Computed values

tetragonal PbTiO3 (space group P4mm)
functional: PBEsol
remark: doubtful: the result may have an error that comes from the set-up or the analysis
average electron effective mass: 0.83 m₀

xanthoconite silver thioarsenite, under uniaxial strain of -3% in the [001] direction, other dimensions fixed
functional: r2SCAN
average electron effective mass: 0.89 m₀

Mg2GeSiN4 (space group Pc), +3% shear strain between [100] and [010]
functional: r2SCAN
average electron effective mass: 0.31 m₀

WMoS4, sheet, -0.75% uniaxial strain along a shortest lattice vector
functional: PBEsol
remark: doubtful
average electron effective mass: 0.45 m₀

indium(III) oxide (space group P3_121), (11-20) biaxial strain, ε = -1%
functional: r2SCAN
average electron effective mass: 0.15 m₀
measured: unstrained In2O3 (Ia-3): electron mass = 0.3 m_e (crystalline)

CdZnSSe (space group P3m1)
functional: PBE
average electron effective mass: 0.10 m₀

HfGeSi2O8 (space group P3m1)
functional: revTPSS
average electron effective mass: 0.63 m₀

Ga2NbSbO8 (space group Cm)
functional: r2SCAN+D3(BJ)
average electron effective mass: 0.45 m₀

K2ZnF2Cl2 (space group I4/mmm)
functional: PBEsol
average electron effective mass: 0.51 m₀

SrAl2ZrO6 (space group I-42m)
functional: r2SCAN
average electron effective mass: 1.22 m₀

yttrium orthoaluminate (space group I4/mcm)
functional: r2SCAN
average electron effective mass: 0.63 m₀

Zn6SSe3Te2 (space group P3m1), external pressure of 3 GPa
functional: optB88-vdW
average electron effective mass: 0.10 m₀

Ga4AlP5 (space group I-4)
functional: PBEsol
remark: doubtful
average electron effective mass: 0.36 m₀

SnC8Si (space group P1), P1 chemical order, 80% hetero-pairs
functional: r2SCAN
average electron effective mass: 0.44 m₀

Li16Ta2N8O (space group R-3)
functional: PBE
average electron effective mass: 0.80 m₀

Ba3SrTa2O9 (space group P-3m1), (11-20) biaxial strain, ε = +2%
functional: r2SCAN+rVV10
average electron effective mass: 0.66 m₀